With HSE06 ΔSCF on r²SCAN geometries, we obtain for an O atom (of a hydroxyl; neighbours Zn at 1.93 Å (which has 4 O), In at 2.22 Å (7 O); H at 0.965 Å; 0.97 Å from the defect) at interstitial H (charge -1; as a hydroxyl; nearest metals Zn at 2.5 Å, In at 2.6 Å, Zn at 2.9 Å, In at 2.9 Å and Zn at 3.4 Å) in amorphous mixed oxide of indium, gallium and zinc in the atomic proportions 1:1:4 (remark: a learned potential made the glass; metals trap two of the electrons, and in HSE06 such forms are almost never as stable as charge +1; includes a lasting rearrangement of the glass; without the cell's charged background, about 0.2 eV higher per unit of positive charge) a core-level O 1s binding-energy shift (relative to its element's mean in the defect-free film) of 1.25 eV.
Calculations on an O atom (bonded to 3 Al at 1.80 to 1.84 Å; 3.0 Å from the defect's centre; 1.8 Å into the amorphous Al2O3 from the interface) at an As dangling bond (backed by one Al, one Ga and one In) with O in place of the As (charge 0; 0.7 Å into the In0.5Ga0.5As from the interface) in a stack of overlayer of Al2O3 on (001)-oriented In0.5Ga0.5As terminated by arsenic atoms with PBEsol ΔSCF on HSE06 geometries (remark: atoms' shifts narrowly missed their lab check; one small model of the interface; the alloy is an ordered stand-in) yield a core-level O 1s binding-energy shift (relative to the mean line inside the amorphous Al2O3 without the defect) of -0.37 eV, an initial-state part of the O 1s shift (relative to the mean line inside the amorphous Al2O3 without the defect) of -0.05 eV and a final-state (screening) part of the O 1s shift (relative to the mean line inside the amorphous Al2O3 without the defect) of -0.32 eV.